Relaxed structures from a DFT study of Ge on Ga's site at the As core of the 90° Shockley partial in GaAs (F-43m)

They can include metastable forms and reference structures, such as a clean host or a free molecule. Learned potentials proposed many of the starting structures, and made any amorphous part.

The defect in the dipole's cell (As288Ga287Ge, charge -1), relaxed in r2SCAN:
576
Lattice="19.6274 -19.6999 0.0151 21.968 19.6999 -0.0305 0 0 16.0337" pbc="T T T"
As 20.433 -16.829 0.029
Ga 22.722 -16.002 0.022
As 15.672 -13.547 0.027
As 22.62 -13.546 0.014
Ga 17.993 -12.72 0.025
As 10.982 -10.262 0.031
As 17.964 -10.257 0.015
Ga 13.313 -9.421 0.008
Ga 20.284 -9.439 0.009
As 20.318 -6.979 0.005
Ga 29.463 -6.249 -0.002
Ga 8.597 -6.119 0.024
Ga 15.701 -6.141 0.003
As 8.505 -3.662 0.025
As 36.188 -3.741 0.022
Ga 3.814 -2.867 0.026
Ga 18.188 -2.868 -0.004
As 18.532 -0.423 -0.005
As 38.17 -0.42 0.013
Ga 1.125 0.414 0.039
As 35.425 2.797 0.037
As 21.142 2.872 -0.012
Ga 37.733 3.688 0.017
Ga 16.643 3.754 -0.006
As 30.603 6.1 0.024
As 16.711 6.19 -0.002
As 23.585 6.16 -0.008
Ga 32.944 6.942 0.016
Ga 19.004 6.996 -0.009
Ga 25.917 6.971 -0.004
As 19.022 9.445 -0.003
As 25.949 9.434 -0.001
Ga 14.425 10.21 0.013
Ga 21.321 10.266 -0.007
Ga 28.276 10.257 0.012
As 14.387 12.651 0.042
As 21.281 12.721 -0.005
As 28.248 12.722 0
Ga 16.658 13.489 0.016
Ga 23.585 13.544 -0.005
As 23.476 15.998 -0.009
Ga 18.839 16.836 0.017
Ga 31.733 -2.972 0.076
As 3.463 -0.416 0.091
Ga 35.811 0.325 0.073
Ga 7.915 0.396 0.064
Ga 30.594 3.61 0.061
Ga 13.888 0.62 0.268
As 32.224 -0.676 0.421
Ga 11.646 0.609 1.306
Ga 12.178 -6.053 1.949
As 12.241 -3.57 1.856
As 28.732 -0.478 1.934
Ga 24.326 0.421 1.923
As 10.972 2.931 1.897
Ga 8.708 7.015 1.943
As 16.982 -16.822 2.039
Ga 19.283 -15.99 2.034
As 19.17 -13.537 2.024
As 26.05 -13.505 1.99
Ga 14.469 -12.755 2.034
Ga 21.474 -12.719 2.017
As 14.466 -10.269 2.019
As 21.436 -10.264 2.01
As 28.311 -10.253 1.981
Ga 30.623 -9.494 1.992
Ga 9.819 -9.394 2.037
Ga 16.798 -9.437 2.021
Ga 23.736 -9.437 2.005
As 30.613 -7.065 1.99
As 16.838 -6.967 2.022
As 23.759 -6.986 2.001
As 9.829 -6.901 2.024
Ga 19.174 -6.153 2.011
Ga 26.062 -6.179 1.991
As 5.027 -3.671 2.038
As 19.302 -3.692 2.013
As 26.149 -3.726 1.987
Ga 21.639 -2.858 1.994
Ga 28.449 -2.931 1.978
Ge 35.09 -2.867 2.05
Ga 14.683 -2.81 1.979
As 21.966 -0.409 1.978
Ga 17.498 0.412 2.024
Ga 39.305 0.426 2.003
As 4.242 2.871 2.011
As 17.718 2.87 1.998
As 24.639 2.869 1.977
Ga 34.169 3.538 2.046
Ga 20.02 3.702 1.995
Ga 27.016 3.659 1.982
Ga 6.496 3.753 1.966
Ga 13.214 3.821 1.966
As 27.092 6.133 1.993
As 34.105 6.052 2.016
As 13.271 6.24 1.995
As 20.128 6.159 1.996
Ga 29.442 6.936 2.035
Ga 15.574 6.989 2.002
Ga 22.438 6.987 1.996
As 15.579 9.426 2.013
As 22.473 9.446 2
As 29.464 9.427 2.016
Ga 17.868 10.244 2.002
Ga 24.789 10.271 2.001
As 17.833 12.695 2.004
As 24.762 12.732 2.002
Ga 20.121 13.527 2.001
Ga 27.081 13.568 2.008
As 20.01 15.977 1.997
Ga 22.292 16.82 1.994
As 21.988 19.275 2
Ga 32.897 -6.252 2.08
As 32.838 -3.803 2.13
Ga 7.348 -2.793 2.072
As 34.678 -0.471 2.103
As 15.21 -0.4 2.057
Ga 4.66 0.423 2.079
As 31.718 2.73 2.092
As 7.042 -0.339 2.21
Ga 31.035 0.326 2.252
As 11.757 -0.362 3.634
Ga 11.192 -2.751 3.917
Ga 27.632 0.395 3.898
Ga 35.992 0.374 3.942
Ga 9.86 3.801 3.926
As 9.849 6.233 3.939
As 20.442 -16.825 4.039
Ga 22.733 -15.997 4.034
As 15.689 -13.54 4.033
As 22.622 -13.545 4.021
Ga 18.005 -12.716 4.028
Ga 24.912 -12.722 4.009
As 10.981 -10.268 4.034
As 17.973 -10.257 4.02
As 24.868 -10.274 4.005
Ga 27.163 -9.474 3.99
Ga 13.303 -9.392 4.013
Ga 20.29 -9.44 4.014
As 20.324 -6.983 4.01
As 27.161 -7.041 3.992
As 13.322 -6.901 3.989
Ga 29.469 -6.319 3.991
Ga 22.635 -6.153 4.003
Ga 15.678 -6.11 4.023
Ga 8.674 -6.003 4.034
As 29.484 -3.907 3.956
As 22.752 -3.699 3.997
As 36.24 -3.748 4.031
As 15.774 -3.643 4.03
As 8.7 -3.496 4.039
Ga 3.788 -2.877 4.032
Ga 25.066 -2.878 3.988
Ga 18.156 -2.849 4.013
As 3.459 -0.421 4.032
As 25.332 -0.426 3.971
Ga 1.143 0.421 4.021
Ga 14.055 0.395 4.044
Ga 20.862 0.423 4.012
As 28.151 2.819 4.008
As 35.459 2.818 4.034
As 14.287 2.87 3.953
As 21.154 2.875 3.995
As 7.577 2.997 3.996
Ga 16.581 3.685 3.995
Ga 23.488 3.702 3.985
Ga 37.759 3.701 4.01
As 16.682 6.142 4.003
As 23.597 6.165 3.994
Ga 32.944 6.935 4.016
Ga 12.139 7.019 3.997
Ga 18.98 6.966 4
Ga 25.93 6.986 3.993
As 12.13 9.447 3.999
As 19.01 9.421 4.003
As 25.971 9.457 4
Ga 14.435 10.21 4.02
Ga 21.31 10.252 4.004
Ga 28.303 10.299 4.01
As 14.412 12.644 4.049
As 21.273 12.707 4.007
As 28.307 12.784 4.006
Ga 16.681 13.485 4.005
Ga 23.575 13.534 4.005
As 23.458 15.987 4.004
Ga 18.89 16.836 4.001
As 18.515 -0.405 4.069
As 38.306 -0.417 4.052
Ga 30.588 3.575 4.089
As 30.602 6.075 4.059
Ga 31.697 -3.005 4.181
Ga 8.076 0.608 4.296
As 31.208 -0.61 4.641
Ga 10.314 0.599 5.331
As 28.9 -0.608 5.726
Ga 28.452 -3.005 5.944
As 34.88 -0.439 5.947
As 10.944 2.923 5.907
Ga 19.284 -15.991 6.048
As 19.171 -13.535 6.036
As 26.047 -13.504 6.027
Ga 14.511 -12.705 6.031
Ga 21.476 -12.719 6.028
As 21.436 -10.263 6.02
As 28.311 -10.257 5.995
As 14.485 -10.236 6.015
Ga 30.612 -9.475 6.019
Ga 9.818 -9.396 6.035
Ga 16.815 -9.424 6.022
Ga 23.737 -9.439 6.007
As 16.851 -6.964 6.013
As 23.759 -6.989 6.006
As 30.606 -7.046 6.019
As 9.827 -6.904 6.036
Ga 19.183 -6.152 6.012
Ga 26.065 -6.194 5.998
Ga 12.174 -6.054 6.013
As 5 -3.7 6.029
As 19.309 -3.697 6.005
As 26.147 -3.748 5.989
As 12.227 -3.566 6.009
Ga 21.643 -2.863 6.001
Ga 35.077 -2.892 6.033
Ga 7.307 -2.813 6.024
As 21.967 -0.415 6.009
Ga 24.28 0.439 5.983
Ga 39.384 0.437 6.044
As 4.237 2.876 6.028
As 17.695 2.867 6.005
As 24.619 2.884 5.996
Ga 13.234 3.714 5.967
Ga 20.013 3.691 5.997
Ga 26.982 3.697 5.982
Ga 34.263 3.678 6.038
Ga 6.501 3.755 6.026
As 34.16 6.146 6.021
As 13.259 6.164 5.984
As 20.122 6.152 6.004
As 27.078 6.16 6.004
Ga 8.711 7.004 5.961
Ga 15.555 6.966 6.006
Ga 22.435 6.977 5.999
Ga 29.428 6.962 6.032
As 15.572 9.41 6.021
As 22.468 9.436 6.007
As 29.458 9.444 6.019
Ga 17.865 10.235 6.005
Ga 24.785 10.256 6.006
As 17.836 12.686 6.008
As 24.751 12.715 6.008
Ga 20.123 13.528 6.014
Ga 27.067 13.546 6.004
As 20.01 15.98 6.014
Ga 22.298 16.824 6.015
As 22.071 19.288 6.038
As 16.981 -16.82 6.055
Ga 32.9 -6.271 6.07
As 32.875 -3.839 6.121
Ga 14.638 -2.781 6.057
As 6.758 -0.402 6.103
Ga 4.479 0.413 6.074
Ga 17.32 0.421 6.067
As 31.928 2.814 6.115
As 14.928 -0.33 6.196
Ga 32.612 0.43 6.354
As 10.203 -0.389 7.64
Ga 27.876 0.414 7.838
Ga 10.815 -2.776 7.918
As 25.482 -0.418 7.914
Ga 9.875 3.77 7.927
Ga 22.731 -15.994 8.045
As 15.683 -13.531 8.043
As 22.629 -13.537 8.033
Ga 18.003 -12.71 8.04
Ga 24.91 -12.677 8.019
As 10.981 -10.255 8.044
As 17.97 -10.249 8.031
As 24.88 -10.234 8.014
Ga 13.313 -9.418 8.022
Ga 20.289 -9.433 8.024
Ga 27.184 -9.435 7.998
As 20.323 -6.975 8.02
As 27.202 -6.988 8.003
As 13.353 -6.944 7.996
Ga 22.64 -6.151 8.011
Ga 29.506 -6.195 8.016
Ga 8.596 -6.117 8.041
Ga 15.7 -6.14 8.02
As 36.231 -3.781 8.009
As 8.503 -3.661 8.043
As 15.827 -3.684 8.012
As 22.762 -3.692 8.003
As 29.564 -3.741 7.996
Ga 18.185 -2.867 8.014
Ga 25.084 -2.861 7.984
As 18.527 -0.422 8.013
As 38.25 -0.429 8.02
Ga 20.845 0.426 7.995
Ga 35.941 0.382 7.952
As 35.455 2.824 8.043
As 7.632 2.877 8.006
As 21.14 2.876 8.006
As 28.188 2.853 7.959
As 14.362 3.001 8.004
Ga 23.473 3.708 7.999
Ga 37.764 3.71 8.033
Ga 16.642 3.755 8.01
As 30.604 6.101 8.032
As 9.842 6.204 7.959
As 16.711 6.191 8.012
As 23.582 6.165 8.009
Ga 12.14 6.981 7.985
Ga 19.002 7.001 8.009
Ga 25.915 6.974 8.012
Ga 32.943 6.953 8.021
As 12.133 9.411 7.992
As 19.019 9.45 8.016
As 25.947 9.436 8.016
Ga 14.429 10.209 8.027
Ga 21.32 10.266 8.013
Ga 28.274 10.259 8.024
As 21.281 12.719 8.02
As 28.246 12.724 8.017
Ga 16.684 13.479 8.01
Ga 23.586 13.541 8.017
As 23.476 15.994 8.02
Ga 18.855 16.809 8.021
As 20.444 -16.824 8.056
Ga 3.815 -2.869 8.051
As 3.49 -0.416 8.131
Ga 1.166 0.422 8.1
Ga 7.914 0.396 8.083
Ga 30.6 3.611 8.064
As 14.403 12.646 8.06
Ga 31.876 -3.006 8.181
Ga 13.888 0.619 8.285
As 32.445 -0.62 8.653
Ga 11.646 0.608 9.322
As 34.693 -0.601 9.812
As 12.24 -3.569 9.873
As 28.754 -0.468 9.903
Ga 24.321 0.425 9.934
As 10.973 2.93 9.912
As 19.172 -13.533 10.042
As 26.048 -13.507 10.008
Ga 14.47 -12.748 10.046
Ga 21.477 -12.716 10.034
As 14.465 -10.264 10.035
As 21.439 -10.26 10.026
As 28.305 -10.26 9.998
Ga 30.613 -9.509 10.006
Ga 16.799 -9.434 10.037
Ga 23.74 -9.433 10.021
As 30.601 -7.085 10.005
As 16.838 -6.965 10.038
As 23.766 -6.981 10.014
As 9.829 -6.899 10.04
Ga 19.174 -6.152 10.026
Ga 26.07 -6.172 10.003
Ga 12.178 -6.051 9.966
As 19.302 -3.692 10.027
As 26.16 -3.716 9.991
Ga 35.099 -3.015 10.032
Ga 21.639 -2.857 10.005
Ga 28.463 -2.925 9.992
Ga 14.682 -2.809 9.997
As 21.964 -0.408 9.992
Ga 17.497 0.414 10.044
Ga 39.28 0.429 10.042
As 4.245 2.869 10.034
As 17.717 2.873 10.015
As 24.637 2.872 9.991
Ga 34.152 3.565 10.034
Ga 20.019 3.706 10.014
Ga 27.015 3.661 9.996
Ga 6.497 3.752 9.986
Ga 13.215 3.819 9.982
As 27.091 6.135 10.008
As 34.101 6.07 10.021
As 13.272 6.238 10.011
As 20.125 6.164 10.016
Ga 29.439 6.944 10.042
Ga 8.705 7.009 9.96
Ga 15.575 6.987 10.017
Ga 22.437 6.989 10.016
As 15.58 9.422 10.028
As 22.47 9.447 10.021
As 29.463 9.432 10.027
Ga 17.866 10.253 10.024
Ga 24.787 10.27 10.021
As 17.823 12.702 10.031
As 24.761 12.73 10.025
Ga 20.112 13.529 10.024
Ga 27.081 13.566 10.028
As 19.999 15.98 10.028
Ga 22.282 16.818 10.022
As 21.97 19.274 10.036
As 16.987 -16.817 10.06
Ga 19.29 -15.986 10.057
Ga 9.819 -9.392 10.052
Ga 32.887 -6.306 10.104
As 5.026 -3.674 10.062
Ga 7.348 -2.795 10.093
As 15.21 -0.399 10.075
Ga 4.673 0.423 10.114
As 31.701 2.767 10.117
As 32.855 -3.882 10.199
As 7.051 -0.34 10.236
Ga 31.015 0.38 10.346
As 11.757 -0.362 11.652
Ga 11.193 -2.751 11.935
Ga 27.651 0.386 11.9
Ga 9.862 3.798 11.943
As 15.674 -13.547 12.048
As 22.618 -13.547 12.039
Ga 17.996 -12.722 12.043
Ga 24.908 -12.725 12.027
As 17.968 -10.262 12.036
As 24.862 -10.279 12.022
Ga 27.156 -9.481 12.007
Ga 13.304 -9.391 12.031
Ga 20.286 -9.443 12.03
As 20.322 -6.985 12.024
As 27.15 -7.049 12.008
As 13.323 -6.901 12.006
Ga 29.458 -6.334 12.006
Ga 22.634 -6.155 12.016
Ga 15.679 -6.11 12.04
As 29.448 -3.923 11.98
As 22.751 -3.7 12.006
As 15.776 -3.643 12.047
Ga 25.064 -2.875 11.993
Ga 18.158 -2.848 12.03
As 25.341 -0.424 11.972
As 38.073 -0.427 11.98
Ga 1.123 0.416 12.05
Ga 20.867 0.422 12.03
Ga 35.682 0.403 11.998
As 28.148 2.819 12.021
As 14.287 2.871 11.971
As 21.155 2.874 12.011
As 35.411 2.851 12.031
As 7.579 2.994 12.013
Ga 16.581 3.687 12.013
Ga 23.49 3.701 12.003
Ga 37.747 3.693 12.021
As 16.681 6.143 12.021
As 9.848 6.229 11.955
As 23.598 6.163 12.011
Ga 32.942 6.937 12.035
Ga 12.138 7.014 12.012
Ga 18.978 6.973 12.021
Ga 25.931 6.983 12.012
As 12.127 9.439 12.013
As 19.004 9.429 12.027
As 25.972 9.454 12.018
Ga 14.435 10.194 12.04
Ga 21.305 10.256 12.025
Ga 28.304 10.297 12.027
As 21.265 12.712 12.03
As 28.309 12.781 12.023
Ga 16.67 13.505 12.041
Ga 23.569 13.534 12.026
As 23.449 15.987 12.028
Ga 18.833 16.824 12.023
As 20.441 -16.827 12.06
Ga 22.732 -15.998 12.054
As 10.982 -10.266 12.051
Ga 8.676 -6.006 12.053
As 36.208 -3.745 12.082
As 8.703 -3.498 12.058
Ga 3.781 -2.878 12.054
As 3.446 -0.423 12.056
As 18.519 -0.404 12.087
Ga 14.055 0.396 12.062
Ga 30.565 3.618 12.112
As 30.593 6.102 12.071
As 14.414 12.619 12.073
Ga 31.664 -3.046 12.182
Ga 8.084 0.607 12.318
As 31.137 -0.643 12.605
Ga 10.319 0.6 13.352
As 28.865 -0.639 13.748
As 10.947 2.924 13.925
As 26.044 -13.509 14.044
Ga 21.464 -12.729 14.044
As 21.425 -10.272 14.037
As 28.303 -10.268 14.011
As 14.482 -10.24 14.032
Ga 30.604 -9.49 14.031
Ga 16.812 -9.428 14.039
Ga 23.727 -9.448 14.024
As 30.588 -7.066 14.034
As 16.851 -6.967 14.029
As 23.745 -6.998 14.022
Ga 19.184 -6.154 14.028
Ga 26.05 -6.207 14.014
Ga 12.175 -6.055 14.03
As 26.11 -3.76 14.004
As 5.003 -3.703 14.044
As 19.312 -3.698 14.021
As 12.229 -3.567 14.027
Ga 28.411 -3.038 13.969
Ga 21.648 -2.865 14.016
Ga 35.004 -2.876 14.05
Ga 7.309 -2.814 14.04
As 21.981 -0.417 14.023
As 34.702 -0.433 14.039
Ga 24.301 0.432 14
Ga 39.222 0.414 14.01
As 4.238 2.873 14.044
As 17.696 2.867 14.023
As 24.622 2.878 14.014
Ga 13.236 3.716 13.985
Ga 20.014 3.689 14.014
Ga 26.984 3.689 14.005
Ga 6.501 3.752 14.042
As 34.153 6.139 14.041
As 13.259 6.165 14.002
As 20.123 6.151 14.02
As 27.08 6.154 14.023
Ga 8.708 6.996 13.976
Ga 15.556 6.963 14.027
Ga 22.437 6.975 14.016
As 15.571 9.406 14.044
As 22.469 9.434 14.023
As 29.458 9.445 14.039
Ga 17.858 10.245 14.033
Ga 24.786 10.254 14.023
As 17.82 12.7 14.043
As 24.752 12.713 14.023
Ga 20.107 13.539 14.033
Ga 27.069 13.543 14.021
As 19.983 15.995 14.037
Ga 22.273 16.829 14.032
As 21.961 19.286 14.019
As 16.952 -16.828 14.064
Ga 19.265 -16.003 14.059
As 19.156 -13.546 14.052
Ga 14.503 -12.711 14.053
Ga 9.82 -9.4 14.056
As 9.829 -6.907 14.054
Ga 32.88 -6.289 14.074
As 32.825 -3.87 14.132
Ga 14.64 -2.781 14.074
As 6.759 -0.404 14.118
Ga 4.481 0.411 14.086
Ga 17.323 0.421 14.084
As 31.882 2.846 14.116
Ga 34.225 3.668 14.073
Ga 29.426 6.966 14.058
As 14.93 -0.33 14.214
Ga 32.367 0.44 14.366
As 10.204 -0.39 15.658
Ga 10.816 -2.777 15.935
As 25.494 -0.425 15.941
Ga 27.896 0.4 15.878
Ga 9.876 3.771 15.944
Ga 24.9 -12.691 16.035
As 24.864 -10.252 16.031
Ga 27.165 -9.46 16.014
As 27.167 -7.024 16.021
As 13.353 -6.946 16.013
Ga 22.635 -6.155 16.03
As 29.481 -3.824 16.013
As 15.829 -3.685 16.029
As 22.757 -3.695 16.024
Ga 25.078 -2.866 16.011
Ga 20.853 0.422 16.01
As 28.188 2.845 15.983
As 7.633 2.877 16.022
As 14.362 3.002 16.022
Ga 23.477 3.703 16.017
As 9.842 6.205 15.976
Ga 12.139 6.982 16.003
As 12.13 9.413 16.009
